Computed values

IrO9V3 (No. 15), (001) surface, outermost layer a half-occupied layer of IrO, subsurface O, from the bulk band edges
functional: r2SCAN+U
electron affinity: 5.54 eV

ordered AgGaTe0.5Se1.5 (No. 5), substitutional F on the Te site
functional: HSE06
transition level above valence band (+1/-1): 1.08 eV
transition level below conduction band (+1/-1): 0.29 eV

monoclinic AlNbO4 (C2/m), Ti on Nb's site
functional: r2SCAN with HSE06 band edges
emission width at 300 K (electron capture at charge 0): 0.77 eV

hexagonal BaO3Ti (No. 194), (10-10) surface, outermost layer a half-occupied layer of Ba2Ti2, subsurface O, from the bulk band edges
functional: HSE06
ionization potential: 4.20 eV

Co3CuO16P4 (No. 6)
functional: r2SCAN
calculated band gap: 0.40 eV

hexagonal La2O3, complex of substitutional Hf on the La site and substitutional Hf on the La site
functional: r2SCAN
transition level above valence band (+2/0): 3.86 eV

AuNi2Y2 (No. 65), (001) surface, outermost layer 2 Y, subsurface Ni2Au
functional: r2SCAN
work function: 3.18 eV

MgN2Zr (No. 141), substitutional Li on the Mg site, growth conditions most conducive to defect formation
functional: r2SCAN with HSE06 band edges
formation energy with Fermi level at valence band top (charge 0): 1.98 eV
formation energy with Fermi level at valence band top (charge -1): 1.98 eV

K8Na3Tl13 (No. 166), (10-11) surface, outermost layer Na, subsurface 2 K and, on the other side, outermost layer 2 K, subsurface Tl
functional: r2SCAN
mean surface energy: 0.29 J/m²
mean tensile surface stress averaged over directions: 0.1 N/m

CuGd2O14S2Te2 (No. 2), (010) surface, outermost layer O, subsurface O and GdSO2Te, from the bulk band edges
functional: r2SCAN
electron affinity: 5.11 eV

KBiS2 (R-3m), S on Bi's site
functional: r2SCAN+rVV10 with HSE06 band edges
remark: further charges may be stable
transition level above valence band (+1/-1): 1.11 eV
transition level below conduction band (+1/-1): 1.03 eV

3C-CSi, substitutional Er on the C site
functional: r2SCAN with HSE06 band edges
remark: further charges may be stable; 4f levels left out
transition level above valence band (+3/+2): 1.09 eV
transition level below conduction band (+3/+2): 1.14 eV
transition level above valence band (+2/+1): 1.78 eV
transition level below conduction band (+2/+1): 0.45 eV
transition level above valence band (+1/0): 1.90 eV
transition level below conduction band (+1/0): 0.33 eV
lab value: CSi (4H, P63mc): defect level above the valence band 0.75 eV (for Er, donor, DLTS)